Dy4CoCd (F-43m) was studied in r²SCAN, where its closest Dy–Co contact distance equals 2.73 angstrom, its Cd–Cd nearest-neighbor distance equals 3.01 angstrom and its closest Dy–Cd contact distance equals 3.22 angstrom.
lithium americium phosphide (Li3AmP2) (P-3m1, #164) was studied in r²SCAN, where its perceptual lightness L* equals 56, its CIELAB a* equals 6, its b* equals -4 and its C* equals 7.
Within r²SCAN, NaTiIO6 (P-31c, #163) is found to have a theoretical smallest direct gap including spin–orbit coupling (SOC) of 2.81 eV.
Within HSE06, LiY2MnS5 (Cmc21) is found to have a theoretical Eg (direct) of 1.21 eV.